DFT results

## 3C-SiC (F-43m, no. 216), O_C center, charge state +1, 1 unpaired electron
HSE06 (partly with r2SCAN force constants) + T-matrix results
remark: not checked against measurements; the defect's scattering is probably a little low; a weak resonance can come from the cell's size; leaves out scattering by the defect's spin or reorientation
resonant phonon-scattering frequency: 4.9 THz

## C (Fd-3m), Ga on C's site, charge -1
PBEsol (partly with r2SCAN force constants) + T-matrix results
remark: not checked against measurements
resonant phonon-scattering frequency: 8.2 THz

## ZnInGaO4 (R3m, no. 160), Au_Ga center, ordered host, defect in charge state 0
PBEsol (partly with r2SCAN force constants) + T-matrix results
remark: not checked against measurements; the real, disordered material conducts heat much less well
resonant phonon-scattering frequency: 1.4 THz

## diamond cubic Si (Fd-3m), interstitial Ar, neutral
HSE06 (partly with r2SCAN force constants) + T-matrix results
remark: not checked against measurements
resonant phonon-scattering frequency: 7.7 THz

## wurtzite AlN, Se_N center, in the q = -1 charge state
HSE06 (partly with r2SCAN force constants) + T-matrix results
remark: not checked against measurements; the defect's scattering is probably a little low; a weak resonance can come from the cell's size
resonant phonon-scattering frequency: 4.2 THz

## zinc-blende GaAs, Cu_i center, in the q = +1 charge state
r2SCAN + T-matrix results
remark: not checked against measurements; the defect's scattering is probably a little low; a weak resonance can come from the cell's size; rough, as an atom is too loosely held to be harmonic
resonant phonon-scattering frequency: 1.0 THz